DFT results

Co2Zn2Ni3 in R3m by DFT (PBEsol) → theoretical electronic band gap 0.0 eV
TiPt2S5Se in P3m1, -1% biaxial strain in the (0001) plane by N12 → theoretical electronic band gap 0.0 eV
CsRb2PO4 in I-42m by DFT (r2SCAN) → theoretical electronic band gap 4.2 eV
Sr2BiI in P4/mmm, on the lattice of Ca2BiI by DFT (PBEsol) → theoretical electronic band gap 0.0 eV
rhombohedral ScCuSeTe in R3m, #160 by hybrid DFT (HSE06) → theoretical electronic band gap 0.7 eV
monoclinic Al4PAsSb2 in Cm, #8, uniaxial [001] strain of +3% by mBJ → theoretical electronic band gap 1.4 eV
trigonal Zn3STe2 in P3m1, #156, ε = +1% along [1-100], all other strain components zero by hybrid DFT (HSE06) → theoretical electronic band gap 1.2 eV
orthorhombic SnZnAg2S2Te2 in Aem2, #39 by DFT (r2SCAN) → theoretical electronic band gap 0.0 eV
monoclinic Pt2K4Te3Se in Cm, #8, (100)-plane biaxial strain: +1.6% by hybrid DFT (HSE06) → theoretical electronic band gap 1.5 eV
orthorhombic aluminum tetraoxycarbide in Cmc2_1, #36 by DFT (PBEsol) → theoretical electronic band gap 3.7 eV
NiSe2 in P-3m1 by hybrid DFT (HSE06) → theoretical electronic band gap 0.0 eV
ZnGaF5 in Immm, +1.5% uniaxial strain along [100] by hybrid DFT (HSE06) → theoretical electronic band gap 6.4 eV